magnesium metaborate (MgB2O4) in R-3 / r2SCAN / ΔEf: -2.7 eV per atom
Ba3O8 in P-1 / r2SCAN / mass density: 4.79 g/cm³ / cohesive energy per atom: 4.29 eV per atom